DFT results

Within PET-OMat-S (machine-learned potential), GeSSnTe (P4mm, no. 99) is found to have an ω_max(Γ) of the simulation cell of 259.8 cm^-1.